DFT results

Within DFT-PBEsol, intermetallic DyMg2Rh3 (No. 164) is found to have an E_f of -0.59 eV atom⁻¹.
Within r2SCAN+rVV10, Be2SiS4 (No. 111) is found to have an E_f of -1.01 eV atom⁻¹.